Simulation summary

At the GGA-PBEsol level, ZrSi<sub>3</sub>C<sub>2</sub>Ge<sub>2</sub> in #156 shows a density of 4.226 g/cm³, a mean distance to the nearest neighbour of 2.140 Å, a lattice constant a of 3.636 Å, a lattice constant c of 11.84 Å and a mean distance from the Zr site to its 4 nearest neighbours of 2.182 Å.